[PBEsol] Si(001)-(2×1) surface terminated with hydrogen except at the reaction site, band of the symmetric Ge-H stretch of GeH3 bonded to Ge (one mode per cell) at the reacting site after the step Ge2H6(g) → Ge2H5* + H* (at the two atoms of one dimer (bare Si and bare Si)), 2.4 nm² surface cell (remark: not checked against measurements; the product may have lower forms): per-cell infrared absorption intensity for light polarized normal to the surface = 7.9 km/mol